First-principles data

| Crystal | Space group | Method | Elastic stiffness constant C11 [GPa] | Elastic stiffness constant C12 [GPa] | Elastic stiffness constant C13 [GPa] | Elastic stiffness constant C33 [GPa] | Elastic stiffness constant C44 [GPa] | Elastic stiffness constant C66 [GPa] |
|---|---|---|---|---|---|---|---|---|
| Y2ScSnC | P4/mmm, #123 | DFT (r2SCAN) | 199 | 31.2 | 42.3 | 203 | 73.3 | 56.5 |
| Hf3Cu4 | I4/mmm | DFT (r2SCAN) | 193 | 106 | 114 | 211 | 66.2 | 92.2 |